DFT results

Crystal  Space group  System  Functional  Remark  Result
NO adsorbate on the clean (111) surface of rhodium  -  1.01 intact molecules per nm²  RPBE  the same calculation in r2SCAN+rVV10 missed its lab check  E_ads (negative for stable adsorption) -2.04 eV
a-Ga-Zn-O (cation ratio Ga:Zn = 1:1)  -  Zn atom (neighbours O at 1.86, 1.92 and 1.96 Å; H at 1.77 Å; nearest metal Zn at 3.06 Å; 1.77 Å from the defect) at interstitial H (charge 0; as H on metal; nearest metals Zn at 1.8 Å, Zn at 1.9 Å, Zn at 3.0 Å, Ga at 3.2 Å and Zn at 3.3 Å)  HSE06 on r²SCAN geometries  a learned potential made the glass; the structure isn't a minimum in HSE06; this form is never the stable one in HSE06  s-projected atomic spin population (PAW sphere) -0.008 electrons; atomic p spin population (PAW sphere) 0.024 electrons; spin-up minus spin-down d occupation in the atom's PAW sphere 0.056 electrons
elementary step TaF3* → TaF2* + F* on the N-terminated (10-11) surface of ε-phase TaN  -  -  harmonic transition-state theory on r²SCAN+rVV10//rev-vdW-DF2  the same calculation in rev-vdW-DF2 missed its lab check on barriers  log10(k_f/s⁻¹) at 200 °C 8.3; log10(k_f/s⁻¹) at 300 °C 9.1; log10(k_f/s⁻¹) at 400 °C 9.6; log10 of the reverse reaction rate per site in s⁻¹ at unit coverages and 300 °C 4.8; log₁₀ of the surface reaction probability per collision from the gas phase at 300 °C 0.0
β-Si3N4(0001) slab carrying 6.0 OH and 6.0 NH surface groups per nm²  -  tricarbonyl(trimethylenemethane)ruthenium adsorbed on a full inhibitor layer of bis(dimethylamino)dimethylsilane (bound by SiMe2(NMe2)2 + H* → SiC4H12N* + C2H7N; 2.0 per nm²), less one molecule per cell,, 1.50 nm² supercell  ωB97M-V//r²SCAN+rVV10  not checked against measurements; the slab has a lower form  molecular ΔE_ads (negative for binding) -0.77 eV
Si(100)-p(2×2) (clean, buckled dimers)  -  N atom (bonded to H and 2 C, and to Si of the surface) of intact adsorbed HNMe2, surface concentration Γ = 0.85 nm⁻²  r²SCAN ΔSCF on r²SCAN+rVV10 geometries  not checked against measurements  core-level N 1s binding-energy shift (relative to N bonded to H and 2 C in gaseous HNMe2) 1.50 eV; initial-state part of the N 1s shift (relative to N bonded to H and 2 C in gaseous HNMe2) 4.08 eV; final-state (screening) part of the N 1s shift (relative to N bonded to H and 2 C in gaseous HNMe2) -2.58 eV
ZrN  Fm-3m  Ni on Zr's site  PBEsol on r²SCAN geometries  not checked against measurements  heat of solution of nickel (references: bulk Ni and bulk Zr) 4.12 eV
an O vacancy holding two H in amorphous In-Ga oxide (In:Ga = 3:1)  -  mean over sites  HSE06 + transition-state theory with r²SCAN prefactors  a learned potential made the glass; not checked against measurements; in r2SCAN it would probably ionise first at some sites; a larger cell would probably lower r2SCAN's barrier at most sites  log10 of the lowest-barrier reaction rate (per second) from two H on metals to one H on metal and a hydroxyl at 100 °C in charge state 0 -1.1; log10 of the lowest-barrier reaction rate (per second) from two H on metals to one H on metal and a hydroxyl at 250 °C in charge state 0 3.0; log10 of the lowest-barrier reaction rate (per second) from two H on metals to one H on metal and a hydroxyl at 400 °C in charge state 0 5.3
amorphous mixed oxide of indium, gallium and zinc in the atomic proportions 5:1:6  -  In atom (bonded to 4 O; 3.94 Å from the defect) at an O vacancy holding two H (charge +2; as one H on metal and a hydroxyl; the missing O was bonded to 2 In and 1 Ga; nearest metals Ga at 1.7 Å, In at 2.1 Å, Zn at 3.2 Å, In at 3.3 Å and Zn at 3.4 Å)  DFT-r2SCAN  not checked against measurements; a learned potential made the glass; without the cell's charged background, about 0.2 eV higher per unit of positive charge; with the core hole its sign may differ  In 1s XPS binding energy shift (initial-state approximation) referenced to the mean of all In sites in the defect-free film 0.40 eV; initial-state contribution to the In 1s binding energy shift, referenced to the same atom with no defect present -0.17 eV
gas-phase dissociative ionization e⁻ + SnH3Ph → SnH3⁺ + Ph + 2 e⁻  -  -  CCSD(T)//ωB97X-D3(BJ)  not checked against measurements  thermochemical threshold at 0 K 10.99 eV
O vacancy near the SiO2/GaN interface, polar faces of GaN  -  a-SiO2/GaN(0001) Ga-face, interface 1, 4.4 Å into the a-SiO2, site bonded to 2 Si  DFT-HSE06  one site in one model  net spin magnetic moment in charge state 0 0.00 Bohr magnetons; shortest Si···Si separation across the vacancy, charge state 0 2.43 Å
an O vacancy near the interface of amorphous HfO2 on amorphous In3GaZn2O8  -  6.3 Å into the amorphous In3GaZn2O8 from interface 2, total charge +1, reaction: H in the O vacancy → the vacancy + H on a nearby anion  r²SCAN + transition-state theory with a kT/h prefactor  one path at one site in one model; the products have a lower arrangement; not checked against measurements  decadic logarithm of the ZPVE-corrected rate constant of the reverse reaction in s⁻¹ at 125 °C 0.0; decadic logarithm of the ZPVE-corrected rate constant of the reverse reaction in s⁻¹ at 400 °C 5.5
a-InGaZnO4 at a low density of 5.24 g/cm³  -  Zn atom (bonded to 4 O at 1.91 to 2.03 Å), defect-free, melt-quenched sample 2  HSE06 on r²SCAN geometries  such values missed their lab check; a learned potential made the glass  ⁶⁷Zn quadrupole coupling C_Q (eQV_zz/h) 20.2 MHz
gaseous RhCp(CNMe)  -  name: (cyclopentadienyl)(methyl isocyanide)rhodium  ωB97M-V//ωB97X-D3(BJ)  a ground state's spin is unsure  energy change of the cation on relaxation from the neutral geometry -0.32 eV; negative-ion energy change on relaxing from the neutral's geometry -0.58 eV
dissociative attachment process e + IrF(CO) → F⁻ + Ir(CO) in the gas phase  -  -  PBE0-D3(BJ)//ωB97X-D3(BJ)  not checked against measurements  thermochemical threshold at 0 K 0.96 eV
second intermediate in the aqueous cleavage of the Ga-O bond of Ga(OH)2(H2O)-OGa(OH)2(H2O) (a cluster model of Ga2O3) by NH2OH (by its O)  -  3 further explicit waters, etchant at 1 mol/L, a path on which the metal first binds the new group; at this point: with the bond whole and a new group other than water on the metal  ωB97M-V/SMD//B3LYP-D4  -  Wiberg bond index (WBI) for the Ga-O bond to the departing group 0.51; IAO charge on the central Ga atom 1.37 e; partial charge on the leaving oxygen from intrinsic atomic orbital analysis -0.83 e
a-Ga-Zn-O (cation ratio Ga:Zn = 5:1)  -  O atom (bonded to 3 Ga; 3.18 Å from the defect) at interstitial H (charge +1; as a hydroxyl; nearest metals Ga at 2.4 Å, Ga at 2.6 Å, Ga at 2.6 Å, Ga at 2.8 Å and Ga at 3.4 Å)  DFT-r2SCAN  such values missed their lab check; a learned potential made the glass; includes a lasting rearrangement of the glass  oxygen-17 quadrupolar coupling C_Q 6.26 MHz; EFG asymmetry parameter η 0.50
hydroxylated rutile SnO2(110), with 4.7 terminal OH and 4.7 bridging OH per nm², after replacing 2.3 OH per nm² by F  -  1.29 nm² surface cell  r²SCAN+rVV10  sensitive to the slab's thickness  mean Bader charge per added fluorine atom bonded to 1 Sn -0.75 e; mean F-Sn bond length for added F bonded to 1 Sn 1.965 Å
amorphous mixed oxide of indium, gallium and zinc in the atomic proportions 2:1:3  -  Zn atom (bonded to 5 O; 2.60 Å from the defect) at an O vacancy holding two H (charge 0; as two H on metals; the missing O was bonded to 1 In, 1 Ga and 2 Zn; nearest metals Ga at 1.9 Å, Zn at 2.1 Å, Zn at 2.1 Å, In at 2.4 Å and Zn at 3.3 Å)  LAK on r²SCAN geometries  such values missed their lab check; a learned potential made the glass  ⁶⁷Zn quadrupole coupling C_Q (eQV_zz/h) 32.2 MHz
bare tungsten(110)  -  reaction HfCp(NMe2)3 → C11H22HfN3* + H* (by C-H scission; HfCp(NMe2)3 = (cyclopentadienyl)tris(dimethylamido)hafnium) at a full inhibitor layer of CF3COOH (bound by CF3COOH → C2OF3* + O* + ½ H2; 3.4 per nm²), 1.48 nm² supercell, gas pressure 10 Pa  transition-state theory on optB88-vdW//r²SCAN+rVV10  not checked against measurements; a product has no bond to the surface, and might desorb; with estimated vibrations  log10 of the back-reaction rate constant in s⁻¹ at 250 °C 7.4
monoclinic (P21/c) Hf0.5Zr0.5O2 with Ga on 18.8% of the cation sites and compensating vacancies on 4.69% of the O sites  -  stress-free, one quasi-random Hf13Zr13Ga6O61 cell  r²SCAN+rVV10  -  β angle 99.1 degrees; unit-cell volume per cation site 33.97 Å³
Si-Si bond cleavage in SiH2(OH)-SiH(SiH3)2 (a cluster model of silicon) by F⁻ in aqueous solution  -  3 additional explicit water molecules, 1 M etchant, associative mechanism  LC-ωPBE-D3(BJ)/SMD//B3LYP-D4  this method missed its lab check; the change with temperature is unreliable  log10 of the Eyring rate constant per bond (s⁻¹) at 80 °C and 1 M etchant 2.8
CH2CCH(ads) → CH2C(ads) + CH(ads) on Ru(0001)  -  -  r²SCAN+rVV10//rev-vdW-DF2  not checked against measurements  reaction energy for separately adsorbed reactants and products -0.60 eV
NiCl2(10-14) + 1 NiCl2 unit  -  reaction Ni* + 2 Cl* + 2 CH4(g) → Ni(CH3)2(g) + 2 HCl(g) at the added Ni atom (originally bonded to 4 Cl), 1.44 nm² surface cell  RPBE//r²SCAN+rVV10  r2SCAN+rVV10 missed its lab check on which materials etch; another spin state is close in energy; its electronic state is in doubt  ΔE_overall per atom removed 3.33 eV
Li2MgPb  Fm-3m  -  RPBE + Boltzmann transport with electron-phonon scattering  the same calculation in r2SCAN missed its lab check on Hall coefficients for a constant mean free path; the functionals disagree on the Hall coefficient's sign  ordinary Hall coefficient R_0 in the weak-field limit at 295 K (negative for electron-like carriers) -0.385 ×10⁻¹⁰ m³/C; phonon-limited μ_H(295 K) 1.8 cm2/V·s